compound, system, method, remark, permittivity between fields of ±1 MV/cm (along b), polarization induced by 1 MV/cm (along b) [μC/cm²], energy density stored at 1 MV/cm (along b) [J/cm³]
magnesium- and antimony-doped TiO2 anatase (2 Mg and 4 Sb in place of titanium in 12 formula units), "lowest-energy configuration in the search, zero-stress geometry, symmetry P-1, a ≤ b along the parent anatase axes, single-domain crystal at constant strain, 0 K", LDA, the same calculation in r2SCAN+rVV10 missed its lab check, 28.0, 2.39, 1.19